Relaxed structures from a DFT study of interstitial Ni at the C core of the Frank partial of vacancy type in SiC (P63mc)

They can include metastable forms and reference structures, such as a clean host or a free molecule. Learned potentials proposed many of the starting structures, and made any amorphous part.

The defect in the dipole's cell (C360NiSi360, charge -2), relaxed in r2SCAN:
721
Lattice="15.9459 -19.0004 0.0069 16.0182 19.0004 0.1043 0 0 12.3107" pbc="T T T"
C 14.201 -6.494 0.044
Si 24.801 -8.026 0.065
C 19.483 -6.54 0.06
Si 15.986 -5.928 0.057
Si 21.239 -5.854 0.065
C 16.034 -4.059 0.082
C 21.253 -3.995 0.077
Si 17.799 -3.432 0.084
Si 12.576 -3.347 0.069
C 17.87 -1.564 0.106
C 12.731 -1.52 0.122
Si 16.133 -0.935 0.12
Si 21.35 -0.898 0.097
C 16.108 0.929 0.141
C 21.236 0.919 0.131
Si 19.523 1.542 0.124
C 8.99 2.902 0.103
C 14.285 3.41 0.138
C 19.485 3.417 0.11
Si 10.73 3.762 0.137
Si 21.255 3.961 0.102
Si 16.028 4.053 0.122
C 10.688 5.619 0.105
Si 7.112 5.772 0.056
C 21.276 5.835 0.092
C 16.007 5.93 0.104
Si 12.458 6.383 0.106
Si 17.772 6.563 0.097
C 7.126 7.674 0.059
C 12.469 8.261 0.091
C 17.768 8.459 0.085
Si 10.661 8.694 0.082
Si 15.993 9.077 0.086
C 10.665 10.573 0.068
Si 11.024 -0.879 0.179
Si 14.379 1.547 0.171
C 11.028 0.917 0.275
Si 9.204 1.068 0.396
Si 6.213 0.414 1.162
C 4.438 -0.341 1.339
C 8.061 -3.373 1.439
Si 4.462 -2.297 1.432
Si 0.777 0.326 1.45
C 6.283 2.412 1.439
C 16.779 -16.749 1.486
C 18.616 -14.189 1.522
C 13.239 -14.039 1.519
Si 15.031 -13.49 1.524
Si 20.398 -13.491 1.543
C 15.047 -11.571 1.547
C 9.734 -11.111 1.531
Si 13.29 -10.831 1.543
C 7.949 -8.409 1.514
Si 11.522 -8.171 1.546
C 6.183 -5.686 1.491
Si 8.003 -5.275 1.492
C 2.635 -2.9 1.466
Si 2.653 2.889 1.475
C 20.4 -11.568 1.571
Si 18.607 -10.985 1.56
C 18.599 -9.088 1.577
C 13.274 -8.94 1.558
C 23.926 -8.734 1.602
Si 16.832 -8.452 1.574
Si 22.12 -8.292 1.592
C 16.846 -6.565 1.593
C 22.12 -6.429 1.602
C 11.53 -6.293 1.56
Si 18.613 -5.929 1.601
Si 13.346 -5.841 1.586
Si 23.868 -5.696 1.605
C 18.647 -4.061 1.619
C 13.402 -3.99 1.621
C 23.844 -3.883 1.608
Si 15.187 -3.418 1.627
Si 20.4 -3.395 1.619
Si 9.984 -3.178 1.583
Si 25.488 -2.949 1.607
C 29.114 -2.932 1.599
C 20.485 -1.543 1.635
Si 24.217 -1.066 1.602
Si 18.731 -0.932 1.645
C 30.897 -0.306 1.581
C 25.291 0.465 1.572
Si 27.186 0.525 1.589
C 27.374 2.52 1.606
Si 29.185 3.022 1.606
Si 8.033 3.342 1.623
C 22.095 3.346 1.641
Si 23.882 3.776 1.614
Si 18.642 4.046 1.649
C 8.023 5.248 1.611
C 23.935 5.635 1.618
C 13.369 5.846 1.648
C 18.638 5.926 1.637
Si 25.755 5.986 1.624
Si 9.776 6.116 1.636
Si 15.126 6.536 1.641
Si 20.419 6.488 1.63
C 9.797 7.997 1.623
Si 7.982 8.392 1.602
C 15.123 8.424 1.627
C 20.418 8.378 1.621
Si 23.995 8.698 1.623
Si 13.331 8.949 1.626
Si 18.657 9.065 1.621
C 13.321 10.847 1.612
C 18.642 10.967 1.609
Si 11.512 11.312 1.607
Si 22.209 11.393 1.61
Si 16.86 11.63 1.61
C 11.498 13.224 1.601
C 16.845 13.554 1.597
Si 13.218 14.096 1.599
Si 18.64 14.17 1.59
Si 14.971 16.757 1.584
C 15.276 -1.555 1.661
C 10.235 -1.426 1.689
Si 13.546 -0.925 1.688
C 13.554 0.922 1.72
C 18.669 0.928 1.663
Si 22.191 1.477 1.678
Si 16.946 1.559 1.675
C 11.669 3.329 1.691
C 16.887 3.438 1.661
Si 13.405 3.992 1.674
Si 11.819 1.51 1.779
Ni 8.329 -1.408 1.943
C 8.439 0.439 2.084
C 7.114 -0.052 2.618
Si 3.542 0.318 2.932
C 14.045 -16.693 3.036
Si 15.868 -16.098 3.033
C 8.846 -5.993 3.049
Si 5.299 -5 3.025
C 5.323 -3.045 2.997
Si 7.162 -2.807 3.03
C 1.709 -0.322 2.978
C 3.575 2.252 3.007
Si 5.38 2.958 3.023
C 15.916 -14.171 3.058
Si 17.71 -13.549 3.067
Si 12.383 -13.306 3.062
C 17.72 -11.63 3.094
C 12.39 -11.39 3.079
Si 15.944 -10.968 3.09
Si 21.263 -10.867 3.119
Si 10.64 -10.59 3.073
C 15.94 -9.073 3.107
C 21.253 -8.984 3.126
C 10.609 -8.698 3.082
Si 14.183 -8.372 3.103
Si 19.474 -8.424 3.121
Si 24.801 -8.026 3.143
Si 8.853 -7.888 3.057
C 14.201 -6.494 3.124
C 19.483 -6.54 3.137
C 24.803 -6.16 3.143
Si 15.986 -5.928 3.135
Si 21.239 -5.854 3.142
Si 10.683 -5.634 3.121
Si 26.521 -5.247 3.146
Si 22.993 -3.302 3.147
C 26.493 -3.324 3.145
Si 28.159 -2.321 3.138
C 23.15 -1.417 3.147
C 28.08 -0.272 3.129
Si 29.957 0.352 3.125
Si 24.451 1.258 3.101
C 24.71 3.096 3.147
Si 26.541 3.312 3.149
C 5.372 4.907 3.079
Si 7.112 5.772 3.141
C 7.126 7.674 3.14
C 10.665 10.573 3.147
C 21.304 10.831 3.149
Si 14.176 11.557 3.149
Si 19.535 11.566 3.148
C 14.15 13.497 3.139
C 19.52 13.486 3.133
Si 15.93 14.189 3.135
C 15.907 16.117 3.122
Si 17.726 16.753 3.106
C 16.033 -4.06 3.162
C 21.253 -3.995 3.154
C 10.742 -3.794 3.182
Si 17.798 -3.433 3.162
Si 12.566 -3.349 3.177
C 17.869 -1.564 3.184
C 12.697 -1.52 3.246
Si 16.132 -0.935 3.2
Si 21.35 -0.898 3.175
C 16.109 0.929 3.218
C 21.236 0.919 3.209
Si 14.379 1.546 3.246
Si 19.523 1.542 3.202
C 9.001 2.954 3.219
C 14.286 3.409 3.214
C 19.485 3.417 3.188
Si 10.736 3.78 3.221
Si 21.254 3.961 3.18
Si 16.029 4.053 3.199
C 26.608 5.244 3.162
C 10.692 5.631 3.185
C 21.276 5.835 3.17
C 16.007 5.929 3.182
Si 23.077 6.306 3.16
Si 12.46 6.387 3.184
Si 17.772 6.563 3.175
C 23.077 8.188 3.162
C 12.47 8.263 3.168
C 17.768 8.459 3.163
Si 10.661 8.695 3.161
Si 21.323 8.935 3.159
Si 15.993 9.076 3.164
C 15.976 10.981 3.151
Si 10.969 -0.89 3.257
C 11.029 0.903 3.334
Si 9.236 1.124 3.517
Si 6.305 0.309 4.314
C 4.473 -0.346 4.438
C 2.629 -2.903 4.543
Si 4.45 -2.302 4.524
Si 0.779 0.325 4.531
C 16.78 -16.75 4.566
C 18.616 -14.19 4.603
C 13.238 -14.039 4.597
Si 15.031 -13.49 4.602
Si 20.4 -13.495 4.628
C 15.047 -11.571 4.625
C 9.733 -11.112 4.61
Si 18.607 -10.986 4.639
Si 13.29 -10.832 4.622
C 13.275 -8.941 4.637
C 7.947 -8.41 4.597
Si 11.523 -8.175 4.631
C 6.164 -5.707 4.572
Si 7.983 -5.307 4.589
C 8.009 -3.425 4.574
C 25.291 0.465 4.649
C 6.326 2.336 4.563
Si 2.655 2.886 4.557
C 20.401 -11.57 4.651
C 18.6 -9.089 4.655
C 23.927 -8.735 4.68
Si 16.832 -8.453 4.652
Si 22.12 -8.292 4.67
C 16.848 -6.566 4.671
C 22.12 -6.429 4.68
C 11.537 -6.302 4.655
Si 18.614 -5.929 4.678
Si 13.35 -5.844 4.669
Si 23.868 -5.696 4.682
C 18.648 -4.061 4.697
C 13.411 -3.995 4.708
C 23.844 -3.883 4.685
Si 15.191 -3.42 4.708
Si 20.4 -3.395 4.696
Si 9.827 -3.044 4.684
Si 25.489 -2.949 4.684
C 29.114 -2.932 4.677
C 15.279 -1.556 4.743
C 20.485 -1.543 4.713
Si 24.218 -1.066 4.679
Si 18.731 -0.932 4.723
C 30.898 -0.306 4.659
Si 27.186 0.524 4.667
C 18.67 0.928 4.741
C 27.374 2.519 4.684
Si 29.185 3.021 4.684
C 22.095 3.346 4.718
Si 8.027 3.352 4.716
C 16.888 3.438 4.738
Si 23.882 3.775 4.691
Si 18.642 4.046 4.727
C 8.017 5.254 4.7
C 23.935 5.634 4.697
C 13.369 5.843 4.725
C 18.638 5.926 4.715
Si 25.754 5.985 4.703
Si 9.774 6.115 4.717
Si 15.126 6.535 4.719
Si 20.42 6.488 4.708
C 9.797 7.996 4.703
Si 7.982 8.391 4.683
C 15.123 8.424 4.705
C 20.418 8.378 4.7
Si 23.994 8.697 4.703
Si 13.331 8.948 4.705
Si 18.657 9.065 4.701
C 13.321 10.847 4.691
C 18.642 10.966 4.691
Si 11.512 11.312 4.685
Si 22.2 11.384 4.692
Si 16.859 11.63 4.689
C 11.498 13.224 4.678
C 16.843 13.553 4.676
Si 13.218 14.096 4.677
Si 18.638 14.168 4.67
Si 14.971 16.757 4.662
C 9.938 -1.2 4.844
Si 13.552 -0.921 4.771
C 13.558 0.922 4.797
Si 22.191 1.477 4.756
Si 16.946 1.559 4.752
C 11.675 3.319 4.763
Si 13.408 3.989 4.751
Si 11.823 1.5 4.85
C 8.766 -0.078 5.102
C 7.278 -0.563 5.64
Si 7.179 -2.52 6.007
Si 3.55 0.311 6.009
C 14.044 -16.693 6.114
Si 15.868 -16.098 6.111
C 15.915 -14.171 6.136
Si 17.709 -13.55 6.145
Si 12.382 -13.306 6.14
Si 8.855 -7.884 6.14
C 8.846 -5.99 6.131
Si 5.315 -4.961 6.102
C 5.346 -3.008 6.065
C 1.713 -0.323 6.057
C 3.579 2.247 6.086
Si 5.391 2.939 6.107
C 17.719 -11.631 6.171
C 12.389 -11.39 6.157
Si 15.944 -10.969 6.168
Si 21.263 -10.867 6.198
Si 10.638 -10.591 6.152
C 15.941 -9.074 6.185
C 21.254 -8.984 6.204
C 10.606 -8.7 6.162
Si 14.184 -8.372 6.181
Si 19.475 -8.424 6.199
Si 24.801 -8.026 6.221
C 14.205 -6.495 6.204
C 19.484 -6.541 6.215
C 24.803 -6.16 6.221
Si 15.989 -5.929 6.214
Si 21.24 -5.854 6.22
Si 10.672 -5.593 6.182
Si 26.521 -5.247 6.224
C 16.037 -4.061 6.241
C 21.254 -3.995 6.232
C 10.715 -3.725 6.221
Si 17.801 -3.433 6.24
Si 12.555 -3.343 6.244
Si 22.993 -3.301 6.225
C 26.493 -3.324 6.222
Si 28.159 -2.321 6.216
C 23.151 -1.417 6.224
C 28.079 -0.272 6.206
Si 29.957 0.352 6.203
Si 24.451 1.257 6.179
C 24.709 3.096 6.224
Si 26.54 3.312 6.227
C 5.374 4.896 6.16
C 26.608 5.243 6.239
Si 7.109 5.772 6.224
C 21.276 5.835 6.248
Si 23.076 6.306 6.239
C 7.125 7.674 6.222
C 23.076 8.187 6.241
C 12.468 8.258 6.246
C 17.768 8.459 6.242
Si 10.661 8.693 6.239
Si 21.322 8.935 6.24
Si 15.993 9.076 6.242
C 10.666 10.572 6.225
C 21.304 10.83 6.233
C 15.976 10.981 6.23
Si 14.176 11.557 6.228
Si 19.54 11.575 6.227
C 14.15 13.496 6.218
C 19.531 13.5 6.211
Si 15.929 14.189 6.214
C 15.906 16.116 6.201
Si 17.724 16.752 6.185
C 17.871 -1.564 6.262
C 12.686 -1.516 6.312
Si 16.134 -0.934 6.278
Si 21.352 -0.898 6.252
C 16.109 0.93 6.296
C 21.236 0.919 6.286
Si 14.38 1.549 6.325
Si 19.524 1.542 6.279
C 8.982 2.868 6.268
C 14.287 3.41 6.292
C 19.485 3.417 6.266
Si 10.73 3.748 6.292
Si 21.254 3.961 6.257
Si 16.03 4.054 6.277
C 10.686 5.609 6.259
C 16.007 5.93 6.26
Si 12.457 6.379 6.261
Si 17.772 6.563 6.253
Si 10.974 -0.875 6.355
C 11.036 0.915 6.417
Si 9.217 1.018 6.536
Si 6.344 0.237 7.373
C 4.486 -0.354 7.51
C 16.781 -16.75 7.643
C 6.17 -5.684 7.646
Si 7.977 -5.238 7.639
C 8.003 -3.325 7.585
C 2.63 -2.903 7.62
Si 4.455 -2.305 7.593
Si 0.781 0.325 7.607
C 6.34 2.3 7.63
Si 2.656 2.885 7.632
C 18.614 -14.191 7.679
C 13.237 -14.039 7.675
Si 15.029 -13.489 7.679
Si 20.399 -13.499 7.702
C 15.045 -11.57 7.702
C 20.4 -11.573 7.727
C 9.731 -11.113 7.687
Si 18.607 -10.986 7.716
Si 13.288 -10.829 7.699
C 18.601 -9.089 7.732
C 13.271 -8.937 7.713
Si 16.834 -8.454 7.729
C 7.946 -8.406 7.675
Si 22.121 -8.291 7.747
Si 11.519 -8.162 7.703
C 16.851 -6.567 7.749
C 11.528 -6.279 7.718
Si 13.348 -5.838 7.742
C 30.898 -0.306 7.737
C 25.29 0.465 7.727
Si 27.185 0.524 7.744
Si 18.64 14.171 7.747
Si 14.971 16.757 7.74
C 23.928 -8.736 7.758
C 22.121 -6.429 7.757
Si 18.616 -5.93 7.756
Si 23.869 -5.696 7.76
C 18.651 -4.062 7.774
C 13.404 -3.989 7.777
C 23.844 -3.883 7.763
Si 15.189 -3.418 7.781
Si 20.402 -3.395 7.774
Si 9.824 -3.017 7.761
Si 25.489 -2.949 7.762
C 29.114 -2.932 7.755
C 15.274 -1.554 7.815
C 20.488 -1.543 7.789
Si 24.218 -1.066 7.757
Si 13.547 -0.917 7.845
Si 18.735 -0.931 7.799
C 18.67 0.928 7.818
Si 22.19 1.477 7.834
Si 16.947 1.561 7.829
C 27.373 2.519 7.761
Si 29.183 3.022 7.761
Si 8.033 3.316 7.782
C 11.673 3.322 7.841
C 22.094 3.346 7.796
C 16.888 3.439 7.816
Si 23.882 3.775 7.769
Si 13.406 3.991 7.828
Si 18.642 4.046 7.805
C 8.025 5.229 7.768
C 23.934 5.634 7.775
C 13.368 5.843 7.802
C 18.639 5.926 7.793
Si 25.754 5.985 7.781
Si 9.775 6.105 7.792
Si 15.125 6.536 7.797
Si 20.419 6.489 7.787
C 9.797 7.989 7.779
Si 7.983 8.39 7.76
C 15.123 8.424 7.783
C 20.417 8.378 7.78
Si 23.993 8.7 7.782
Si 13.33 8.946 7.782
Si 18.658 9.067 7.779
C 13.321 10.846 7.768
C 18.644 10.971 7.768
Si 11.512 11.312 7.763
Si 22.206 11.399 7.768
Si 16.86 11.631 7.766
C 11.498 13.224 7.756
C 16.845 13.554 7.754
Si 13.218 14.096 7.755
C 9.948 -1.181 7.931
C 13.556 0.926 7.875
Si 11.821 1.506 7.933
C 8.76 -0.069 8.189
C 7.279 -0.558 8.753
C 5.35 -3.003 9.142
Si 7.185 -2.51 9.074
C 1.716 -0.322 9.131
Si 3.556 0.312 9.082
C 14.043 -16.692 9.19
Si 15.865 -16.097 9.186
C 15.913 -14.17 9.212
Si 17.707 -13.548 9.22
Si 12.382 -13.305 9.217
C 17.718 -11.63 9.247
C 12.388 -11.388 9.234
Si 15.943 -10.968 9.245
Si 10.636 -10.587 9.226
C 10.602 -8.694 9.232
Si 8.851 -7.866 9.21
C 8.838 -5.96 9.194
Si 5.318 -4.953 9.178
C 3.581 2.246 9.16
Si 5.395 2.926 9.177
C 5.376 4.89 9.23
Si 21.264 -10.866 9.271
C 15.941 -9.074 9.262
C 21.255 -8.983 9.28
Si 14.184 -8.372 9.256
Si 19.476 -8.424 9.276
Si 24.801 -8.026 9.299
C 14.206 -6.495 9.275
C 19.484 -6.54 9.293
C 24.803 -6.16 9.299
Si 15.99 -5.929 9.288
Si 21.24 -5.854 9.298
Si 10.67 -5.584 9.252
Si 26.521 -5.247 9.301
C 16.039 -4.061 9.312
C 21.254 -3.995 9.31
C 10.715 -3.716 9.292
Si 17.802 -3.432 9.315
Si 12.557 -3.339 9.317
Si 22.993 -3.301 9.303
C 26.492 -3.324 9.3
Si 28.159 -2.321 9.293
C 17.875 -1.564 9.335
C 23.151 -1.417 9.302
Si 16.14 -0.933 9.349
Si 21.351 -0.898 9.33
C 28.078 -0.272 9.283
Si 29.954 0.352 9.279
Si 24.451 1.257 9.257
C 8.982 2.871 9.345
C 24.709 3.096 9.302
Si 26.54 3.312 9.305
C 19.485 3.417 9.344
Si 21.254 3.961 9.335
C 26.607 5.243 9.317
C 10.686 5.61 9.338
Si 7.113 5.763 9.292
C 21.276 5.835 9.326
C 16.007 5.93 9.337
Si 23.076 6.307 9.316
Si 12.457 6.379 9.339
Si 17.773 6.564 9.33
C 7.126 7.669 9.293
C 23.076 8.188 9.318
C 12.468 8.258 9.323
C 17.768 8.46 9.319
Si 10.661 8.692 9.315
Si 21.323 8.94 9.316
Si 15.993 9.077 9.319
C 10.666 10.571 9.301
C 21.306 10.837 9.308
C 15.976 10.981 9.307
Si 14.176 11.557 9.305
Si 19.542 11.579 9.304
C 14.151 13.496 9.295
C 19.533 13.504 9.289
Si 15.931 14.189 9.291
C 15.907 16.117 9.278
Si 17.727 16.753 9.262
C 12.689 -1.512 9.386
Si 10.977 -0.867 9.441
C 16.109 0.931 9.372
C 21.236 0.919 9.364
Si 19.523 1.542 9.357
Si 14.38 1.551 9.402
C 14.287 3.412 9.369
Si 10.73 3.749 9.371
Si 16.03 4.055 9.354
C 11.037 0.922 9.501
Si 9.219 1.027 9.622
Si 6.339 0.249 10.445
C 4.483 -0.349 10.587
C 16.777 -16.749 10.716
C 7.947 -8.402 10.747
C 6.171 -5.68 10.725
Si 7.977 -5.233 10.717
C 8.005 -3.319 10.665
C 2.634 -2.901 10.699
Si 4.46 -2.301 10.669
Si 0.774 0.326 10.679
C 6.336 2.316 10.708
Si 2.65 2.889 10.704
C 18.613 -14.188 10.752
C 13.238 -14.038 10.752
Si 15.03 -13.489 10.757
Si 20.395 -13.486 10.768
C 15.047 -11.57 10.779
C 20.398 -11.565 10.798
C 9.733 -11.11 10.764
Si 18.605 -10.983 10.791
Si 13.29 -10.831 10.776
C 18.599 -9.087 10.809
C 13.274 -8.94 10.789
C 23.927 -8.736 10.834
Si 16.832 -8.452 10.806
Si 22.121 -8.292 10.825
Si 11.523 -8.172 10.771
C 16.848 -6.565 10.826
C 22.12 -6.429 10.835
C 11.537 -6.299 10.776
Si 18.614 -5.929 10.833
Si 13.351 -5.843 10.812
Si 23.868 -5.696 10.838
C 13.415 -3.995 10.842
C 23.844 -3.883 10.841
Si 9.83 -3.02 10.837
Si 25.489 -2.949 10.84
C 29.113 -2.932 10.832
Si 24.217 -1.066 10.835
C 30.895 -0.306 10.811
C 25.29 0.465 10.805
Si 27.185 0.524 10.822
C 27.374 2.52 10.839
Si 29.184 3.022 10.838
Si 23.882 3.776 10.847
C 8.023 5.238 10.842
Si 7.983 8.39 10.834
C 13.321 10.846 10.845
C 18.645 10.972 10.845
Si 11.512 11.312 10.84
Si 22.207 11.403 10.845
Si 16.861 11.632 10.844
C 11.498 13.224 10.834
C 16.847 13.555 10.832
Si 13.218 14.096 10.832
Si 18.643 14.172 10.825
Si 14.97 16.758 10.817
C 18.648 -4.061 10.852
Si 15.195 -3.418 10.853
Si 20.4 -3.395 10.852
C 15.291 -1.555 10.883
C 20.486 -1.543 10.868
Si 13.571 -0.916 10.91
Si 18.732 -0.932 10.877
C 18.669 0.928 10.896
Si 22.191 1.477 10.911
Si 16.946 1.559 10.908
Si 8.034 3.33 10.857
C 11.674 3.326 10.921
C 22.095 3.346 10.874
C 16.887 3.438 10.894
Si 13.407 3.991 10.906
Si 18.642 4.046 10.883
C 23.935 5.635 10.852
C 13.369 5.844 10.881
C 18.639 5.927 10.87
Si 25.754 5.987 10.858
Si 9.776 6.109 10.869
Si 15.126 6.536 10.874
Si 20.42 6.49 10.864
C 9.797 7.992 10.855
C 15.123 8.424 10.86
C 20.418 8.38 10.856
Si 23.995 8.703 10.856
Si 13.33 8.947 10.859
Si 18.658 9.068 10.855
C 9.95 -1.181 11.008
C 13.557 0.928 10.952
Si 11.819 1.51 11.019
C 8.755 -0.057 11.284
C 7.269 -0.538 11.828
Si 3.528 0.316 12.148
C 5.356 -3.003 12.225
Si 7.181 -2.5 12.154
C 1.701 -0.321 12.202
C 3.569 2.255 12.231
Si 5.369 2.984 12.233
C 14.044 -16.692 12.268
Si 15.867 -16.097 12.264
C 15.915 -14.17 12.291
Si 17.709 -13.548 12.298
Si 12.383 -13.305 12.295
C 17.72 -11.629 12.325
C 12.39 -11.389 12.312
Si 15.944 -10.968 12.322
Si 21.263 -10.867 12.349
Si 10.639 -10.587 12.304
C 15.94 -9.073 12.34
C 10.607 -8.693 12.31
Si 14.182 -8.371 12.334
Si 8.852 -7.877 12.285
C 8.845 -5.977 12.267
Si 10.686 -5.63 12.307
Si 5.323 -4.954 12.257
C 10.754 -3.793 12.316
Si 24.451 1.258 12.334
C 5.365 4.924 12.293
Si 17.726 16.753 12.339
C 21.253 -8.984 12.358
Si 19.474 -8.423 12.354
C 24.803 -6.16 12.377
Si 26.521 -5.247 12.379
Si 22.993 -3.301 12.38
C 26.492 -3.324 12.378
Si 28.159 -2.321 12.371
C 23.15 -1.417 12.38
C 28.079 -0.272 12.361
Si 29.956 0.353 12.357
C 24.71 3.096 12.38
Si 26.541 3.312 12.382
C 26.608 5.244 12.394
Si 23.077 6.307 12.392
C 23.077 8.189 12.394
Si 21.324 8.939 12.392
C 21.307 10.836 12.384
C 15.976 10.981 12.384
Si 14.176 11.558 12.382
Si 19.543 11.578 12.382
C 14.15 13.497 12.372
C 19.537 13.504 12.368
Si 15.93 14.189 12.368
C 15.907 16.117 12.356
